According to LAK, NiRh2Te4 (space group Cm) (remark: doubtful: it includes the strain energy of another functional's geometry) has an energy of mixing ΔE_mix (reference states: Rh3Te4 and Ni3Te4, both in space group C2/m) of -1.780 meV per atom.